Co₄Ta₃B₇ (space group Cmcm, orthorhombic); r2SCAN meta-GGA; magnetisation: 0.10 T; spin polarisation at Fermi level: -4 %
Co2PaUO8 (space group I-4m2); r2SCAN+U; magnetisation: 0.074 T